HSEsol predicts that Sr4CaCu (#123) has a bulk modulus B_0 of 15 GPa.
HSE06+D3 predicts that C14H12O8S4 (#2) (+2% biaxial strain in the (001) plane) has a longest C bond length in the first coordination shell of 1.485 Å.
PBEsol+D3 gives C8H14O6Se2 (P-1) a formation energy per atom of -0.46 eV per atom.
r2SCAN meta-GGA gives TiNi2Pt (#123) a DOS within ~0.2 eV of E_F of 0.262 states/eV per atom and an average Fermi velocity of 2.763 10⁵ m/s.
HSE06 hybrid DFT gives MnTiF6 (#2) (-2% biaxial strain in the (010) plane) (remark: doubtful) a reciprocal of the direction-averaged inverse hole effective mass of 1.882 m0.
GGA-PBEsol gives Pd4Cu5 (Immm) (remark: without LO-TO splitting) a maximum zone-center phonon frequency (no LO-TO splitting) of 249 cm^-1.
HSE06 hybrid DFT predicts that Y3SnC (#221) has a mean atomic volume of 23.2 Å³ per atom.
r2SCAN meta-GGA predicts that Pb2TiSiO6 (#123) has a crystal density of 8.627 g/cc, an average nearest-neighbor distance ⟨d_NN⟩ of 2.016 Å, a lattice parameter a of 3.870 Å, a c of 7.535 Å and an avg. NN distance at the Si site (6 neighbors) of 1.868 Å.
HSE06 hybrid DFT predicts that stannite BeCu2SnS4 has a calculated bandgap energy of 1.21 eV.
SOGGA gives Ga2Se2Te (#109) a reciprocal of the direction-averaged inverse hole effective mass of 0.356 m0.
WC predicts that Ag5Al4 (#71) has a calculated bandgap energy of 0.00 eV.
DFT-LDA gives U2W (#139) a DOS within ~0.2 eV of E_F of 2.293 states/eV per atom and an average Fermi velocity of 2.207 10⁵ m/s.